{"compound": "Ga₈Pd₃Y₃", "space_group": "C2/m", "method": "r2SCAN", "width of hyperbolic range [eV]": 0.00, "mean interband ε2 from 800 to 2500 nm": 43}
{"compound": "Pd₄LaAs₃", "space_group": "P4/mmm", "method": "r2SCAN", "width of hyperbolic range [eV]": 0.00, "mean interband ε2 from 800 to 2500 nm": 24}
{"compound": "Zn₁₃Co", "space_group": "C2/m", "method": "r2SCAN", "width of hyperbolic range [eV]": 0.00, "mean interband ε2 from 800 to 2500 nm": 43}
{"compound": "Sn₄Rh₅Sr₂", "space_group": "Fmmm", "method": "r2SCAN", "width of hyperbolic range [eV]": 0.00, "mean interband ε2 from 800 to 2500 nm": 33}
{"compound": "Ga₂Rh₅Y₃", "space_group": "P4/mbm", "method": "r2SCAN", "width of hyperbolic range [eV]": 0.00, "mean interband ε2 from 800 to 2500 nm": 33}
{"compound": "Au₆Sr₂Ba", "space_group": "P6/mmm", "method": "r2SCAN", "width of hyperbolic range [eV]": 0.00, "mean interband ε2 from 800 to 2500 nm": 12}
{"compound": "La2Rh8As", "space_group": "Amm2", "method": "r2SCAN", "width of hyperbolic range [eV]": 0.00, "mean interband ε2 from 800 to 2500 nm": 58}
{"compound": "AuHf₄C₂", "space_group": "Cmcm", "method": "r2SCAN", "width of hyperbolic range [eV]": 0.00, "mean interband ε2 from 800 to 2500 nm": 29}
{"compound": "PdPt2Ge4", "space_group": "C2/m", "method": "r2SCAN", "width of hyperbolic range [eV]": 0.00, "mean interband ε2 from 800 to 2500 nm": 38}
{"compound": "Pd8SbAs2", "space_group": "C2/m", "method": "r2SCAN", "width of hyperbolic range [eV]": 0.00, "mean interband ε2 from 800 to 2500 nm": 35}
{"compound": "HfNiZn2", "space_group": "Cmcm", "method": "r2SCAN", "width of hyperbolic range [eV]": 0.00, "mean interband ε2 from 800 to 2500 nm": 39}
{"compound": "1T-ZrTe₂", "space_group": "P3̄m1", "method": "r²SCAN+rVV10", "width of hyperbolic range [eV]": 0.01, "mean interband ε2 from 800 to 2500 nm": 15}